[DFT-HSE06] ScPt2Si2 (scandium platinum silicide) in P4/nmm, #129, point defect Ta_Sc, 1 out of 8 (remark: doubtful: it includes the strain energy of another functional's geometry): substitution energy = 2.00 eV
[DFT-r2SCAN] intermetallic TaCr2 in Fd-3m, #227, point defect Mn_Cr, 1 out of 16: substitution energy = 0.07 eV